Simulation summary

monoclinic (P21/c) HfO2 with Sr on 6.25% of the cation sites and compensating vacancies on 3.12% of the O sites, clamped to the polar phase's (001) plane at 0% biaxial strain, in its own lowest orientation, one quasi-random Hf30Sr2O62 cell
functional: r2SCAN+rVV10
mean Sr charge state from Bader partitioning, positive for electron loss: 1.59 e
mean Hf charge state from Bader partitioning, positive for electron loss: 2.71 e
mean O charge state from Bader partitioning, positive for electron loss: -1.36 e